First-principles data

* monoclinic Sc6GeS5 (C2/m, No. 12): PBEsol formation energy -1.84 eV per atom
* monoclinic In2TaNbO8 (C2, No. 5): LDA (remark: doubtful: it includes the strain energy of another functional's geometry) formation energy -2.67 eV per atom
* BaCaMn4Bi4 (Pm): r2SCAN+rVV10 (remark: not the ground state; doubtful: it includes the strain energy of another functional's geometry) formation energy -0.37 eV per atom
* tetragonal SrRuSb2 (P4/nmm, No. 129): PET-OMAD-S (machine-learned potential) formation energy -0.53 eV per atom